According to r2SCAN on r2SCAN+rVV10 geometries, intact adsorbed Ta(NMe2)5 on amorphous SiO₂ surface with OH at an areal density of 4.1 nm⁻² (coverage 0.69 per nm²) (remark: one small patch, and a learned potential made the glass; the surface is metastable, as it has a lower form; at best metastable, as a reacted form is lower) has a shift of the vacuum level by the adsorbate (relative to the adsorbate-free surface) of -0.42 eV.